With RPBE//rev-vdW-DF2, we obtain for the dissociation of adsorbed SiHCl3 into adsorbed SiHCl2 and Cl on Rh(100) (remark: it probably has a faster way to split; further bonds break past the saddle) an energy of the transition state relative to the gas-phase reactant of 0.81 eV.
With rev-vdW-DF2, we obtain for the dissociation of adsorbed HCOOH into HCOO* and H* on Ru(0001) bearing 2.9 trimethylenemethane per nm² (1.02 nm² cell, tmm: trimethylenemethane) (remark: this method missed its lab check on clean surfaces' barriers; the barrier may be too high, as the path starts above the reactants' lowest state; any barrier to entering the layer is left out) an energy of the transition state relative to the gas-phase reactant of -0.08 eV.
Calculations on the reaction MoH2Cp2* → MoH2(cyclo[CCHCHCHCH])(Cp)* + H* on Mo(110) precovered with 10.3 CO per nm² (supercell area of 1.75 nm²) with RPBE//rev-vdW-DF2 (remark: the barrier may be far too high, as the path may not begin at the reactant's lowest pose; any barrier to entering the layer is left out) yield an energy of the transition state relative to the gas-phase reactant of 3.14 eV.